Simulation summary

1. TiN(111) with θ(O) = 1 at the next N sites and θ(H) = 1/3 on top of the O, bis(ethylcyclopentadienyl)ruthenium adsorbed on a full inhibitor layer of 3-hexyne (bound by hexyne + H* → C6H11*; 3.1 per nm²), less one molecule per cell,, 1.62 nm² cell: transition-state theory on r2SCAN+rVV10 (remark: not checked against measurements; with estimated vibrations) log10 of the rate constant of molecular desorption in s⁻¹ (150 °C) 12.4
2. bare Cu(111) surface, tetrakis(dimethylamido)hafnium adsorbed on a full inhibitor layer of butanoic acid (bound by nPrCOOH → C4H7O2* + ½ H2; 6.1 per nm²), 1.48 nm² cell: transition-state theory on optB88-vdW//r2SCAN+rVV10 (remark: not checked against measurements; with estimated vibrations) log10 of the rate constant of molecular desorption in s⁻¹ (150 °C) 11.1, log10 of the rate constant of molecular desorption in s⁻¹ (250 °C) 12.6
3. a-HfO2 (6.7 OH/nm²), HfI4 adsorbed on a full inhibitor layer of bis(dimethylamino)dimethylsilane (bound by SiMe2(NMe2)2 + H* → SiC4H12N* + C2H7N; 1.7 per nm²), less one molecule per cell,, 1.19 nm² cell: transition-state theory on optB88-vdW//r2SCAN+rVV10 (remark: not checked against measurements; one patch of a glass that a learned potential made; with estimated vibrations) log10 of the rate constant of molecular desorption in s⁻¹ (150 °C) 2.3, log10 of the rate constant of molecular desorption in s⁻¹ (250 °C) 5.5, log10 of the rate constant of molecular desorption in s⁻¹ (350 °C) 7.6
4. α-cristobalite SiO2(101) with 4.9 Cl per nm², methoxo(methyl)bis(methylcyclopentadienyl)hafnium adsorbed, 1.63 nm² cell: transition-state theory on HSE06-D3(BJ)//r2SCAN+rVV10 (remark: not checked against measurements) log10 of the rate constant of molecular desorption in s⁻¹ (150 °C) 10.6, log10 of the rate constant of molecular desorption in s⁻¹ (250 °C) 12.1, log10 of the rate constant of molecular desorption in s⁻¹ (350 °C) 13.1
5. bare W(110) surface, (cyclopentadienyl)tris(dimethylamido)hafnium adsorbed on a full inhibitor layer of octylphosphonic acid (bound by OctPO3H2 → PC8H18O3* + ½ H2; 5.4 per nm²), 1.48 nm² cell: transition-state theory on r2SCAN+rVV10 (remark: not checked against measurements; with estimated vibrations) log10 of the rate constant of molecular desorption in s⁻¹ (150 °C) 12.8